## net deposition reaction NbBr5 (g) + 13⁄4 SiH3N(CH3)2 (g) -> NbSi2 (s) + 5⁄4 SiBr4 (g) + 13⁄4 CH3NCH2 (g) + 13⁄2 H2 (g)
ωB97M-V with measured sublimation enthalpies and rev-vdW-DF2's formation energy of the solid results
remark: this method missed its lab check
enthalpy of reaction at 298 K: 1.11 eV

## AlF adsorbed on Rh(211), 1.07 nm² cell
r2SCAN+rVV10//rev-vdW-DF2 results
remark: not checked against measurements; lies above a mixture of thinner and denser layers in rev-vdW-DF2; the slab's lower magnetic state isn't used
integral adsorption energy per adsorbate at 3.7 nm⁻² (negative if bound): -4.53 eV
integral adsorption energy per adsorbate at 6.6 nm⁻² (negative if bound): -4.60 eV
integral adsorption energy per adsorbate at 7.5 nm⁻² (negative if bound): -4.51 eV
integral adsorption energy per adsorbate at 9.4 nm⁻² (negative if bound): -4.46 eV
integral adsorption energy per adsorbate at 12.2 nm⁻² (negative if bound): -4.33 eV
integral adsorption energy per adsorbate at 13.1 nm⁻² (negative if bound): -4.24 eV

## diamond cubic silicon in Fd-3m, cubic, Sb-S pair (SbSi–SSi), charge 0, C3v symmetry, atom: the defect's S, with 3 Si as neighbours
DFT-r2SCAN results
remark: a nearby empty level may soften the modes too much
largest eigenvalue of the on-site force-constant matrix (all other atoms held fixed): 8.61 eV/Å²
on-site force constant along the intermediate principal axis (all other atoms fixed): 8.36 eV/Å²
lowest eigenvalue of the single-atom Hessian (all other atoms frozen): 3.89 eV/Å²

## isolated slab with 2 metal-atom layers built from bulk ferroelectric Pca21 HfO2 in the (010) orientation, polar axis c, bare
r2SCAN+rVV10 results
remark: not checked against measurements
polar displacement at the film center normalized to the bulk value (along the bulk polar direction): 132 %
magnitude of the in-plane relative cation–anion displacement in the middle of the slab: 0.380 Å
abs. OOP polar displacement, cations vs. anions, film center: 0.000 Å

## formation of Ta(CH3CH(CH2)CH3)I4* and Al(CH3CH(CH2)CH3)2I* from TaI4* and Al(CH3CH(CH2)CH3)3I* on the Al-terminated (110) facet of Al3Ta
optB88-vdW//rev-vdW-DF2 results
remark: this method puts whole depositions too far uphill
reaction energy for separately adsorbed reactants and products: 0.85 eV

## Au single atom + 2 V_S2 (adjacent columns) in free-standing 1H-MoS2 monolayer
rev-vdW-DF2 on r2SCAN+rVV10 geometries results
remark: the same calculation in r2SCAN+rVV10 missed its lab check
E_bind at the most favourable binding site, free-atom reference, positive when bound: 3.17 eV
energy of the transition state for crossing the sheet, with the free atom as zero: -0.82 eV
energy of the lowest-energy site referenced to the adatom on the pristine sheet: -2.27 eV
transition-state energy for passing through the sheet, relative to an adatom on the pristine sheet: 0.08 eV

## C in Fd-3m, vacancy of C, net spin 3 μB at charge -1 and 2 μB at charge -2
HISS results
remark: such values missed their lab check
structural relaxation energy of the q = -1 state from the atomic positions of the q = -2 state: 0.10 eV
S_HR in charge state -1, from the geometry of charge state -2: 1.3
effective phonon energy ħΩ in charge state -1, along the -1/-2 configuration coordinate: 81 meV
structural relaxation energy of the q = -2 state from the atomic positions of the q = -1 state: 0.10 eV
S_HR in charge state -2, from the geometry of charge state -1: 1.3
effective phonon energy ħΩ in charge state -2, along the -1/-2 configuration coordinate: 82 meV

## clean (110) surface of RuAl, O atom (bonded to Al and 2 Ru of the surface) of reacted RuO4 (split into O2Ru (on Al and Ru) and 2 × O (on Al and Ru)), coverage 1.00 per nm²
RPBE ΔSCF on r2SCAN+rVV10 geometries results
remark: not checked against measurements; other products may be lower
chemical shift of the oxygen 1s binding energy relative to oxygen bonded to ruthenium in RuO4 vapour, corrected by adding the work function of the adsorbate-free surface: -4.67 eV

## interstitial-type H defect near the boundary of non-crystalline Al2O3 on non-crystalline InGa3Zn2O8, 0.6 Å into the amorphous InGa3Zn2O8 from interface 1, bonded to 1 O at charge +1, bonded to 1 Ga + 1 Zn at charge -1, Fermi level at the VBM of amorphous InGa3Zn2O8, against H2 molecules
HISS results
remark: one site in one model; its depth differs with its charge; not checked against measurements
defect formation energy E_f for q = -1: 4.69 eV

## isolated neutral In–Hg atom pair, lowest electronic state found, relative to the separate atoms
scalar-relativistic PBE0 results
remark: not checked against measurements
interaction energy at a separation of 0.9 Å: 516.1 eV
interaction energy at a separation of 1 Å: 330.1 eV
interaction energy at a separation of 1.1 Å: 215.2 eV
interaction energy at a separation of 1.2 Å: 142.3 eV
interaction energy at a separation of 1.3 Å: 93.25 eV
interaction energy at a separation of 1.4 Å: 61.33 eV

## R-stacked bilayer WSe2 sliding from the AbA BcB to the AbA CaC configuration, at +1% biaxial strain, sites lettered from the bottom, anions in capitals
HSE06-D3(BJ) on r2SCAN+rVV10 geometries results
remark: not checked against measurements
Δ(V_vac,top − V_vac,bottom): 94.8 mV
switchable 2D polarization (half the absolute change in out-of-plane dipole moment per unit area): 0.420 pC/m

## β-silicon carbide, Ir-on-Si substitution (IrSi)
DFT-r2SCAN results
remark: the spin is unsure
no. of unpaired e⁻ (charge +2): 1
no. of unpaired e⁻ (charge +1): 0.0
no. of unpaired e⁻ (charge 0): 1
Ir local moment for q = +2 (PAW sphere): 0.29 μB
Ir local moment for q = 0 (PAW sphere): 0.32 μB

## amorphous oxide with a metal composition of In:Ga:Zn = 4:1:1, O atom (neighbours Ga at 1.79 Å (which has 4 O), In at 2.08 Å (5 O), In at 2.17 Å (6 O); 2.7 Å from the defect) at an O vacancy holding one H (charge +1; as H on metal; the missing O was bonded to 2 In and 1 Ga; nearest metals In at 2.0 Å, In at 2.2 Å, Ga at 2.9 Å, In at 3.3 Å and In at 3.9 Å)
LAK on r2SCAN geometries results
remark: such values missed their lab check; a learned potential made the glass; includes a lasting rearrangement of the glass
¹⁷O quadrupolar coupling constant C_Q: -3.66 MHz
EFG asymmetry parameter η: 0.59

## RuCp2 adsorbed on amorphous SiO2 with 4.1 F per nm², coverage 0.69 per nm², intact
ωB97M-V//r2SCAN+rVV10 results
remark: not checked against measurements; one small patch, and a learned potential made the glass; the surface is metastable, as it has a lower form
electronic adsorption energy ΔE_ads, exothermic negative: -0.65 eV

## isolated neutral Br–Ir atom pair, lowest electronic state found, positive if the Ir end is positive
scalar-relativistic r2SCAN results
dipole moment at a separation of 1.4 Å: 0.16 D
dipole moment at a separation of 1.5 Å: 0.20 D
dipole moment at a separation of 1.6 Å: 0.22 D
dipole moment at a separation of 1.8 Å: 0.38 D
dipole moment at a separation of 2 Å: 0.83 D
dipole moment at a separation of 2.2 Å: 1.94 D

## Pd3In in Pm-3m, cubic
DFT-PBEsol results
remark: not checked against measurements
resistivity–mean free path product, constant-λ approximation: 9.52 ×10⁻¹⁶ Ω m²